formula  symmetry  functional  r2SCAN gap without the coupling [eV]
PtCs$_{2}$F$_{6}$  Fm$\bar{3}$m, #225  r²SCAN  3.35
BSe  R3m, #160  r²SCAN  2.07
MgSr$_{3}$Sb$_{2}$O$_{9}$  P$\bar{3}$m1, #164  r²SCAN  2.04
VTiGaO$_{6}$  P4$_{2}$nm, #102  r²SCAN  1.31
C$_{11}$H$_{18}$CdO$_{10}$  P$\bar{1}$, #2  r²SCAN  4.10
K3Bi2ScSe6  C2/m  r²SCAN  2.04
AcLa$_{2}$Cs$_{3}$Se$_{6}$  C2/m, #12  r²SCAN  2.60
AlScMgS$_{4}$  Imma, #74  r²SCAN  1.48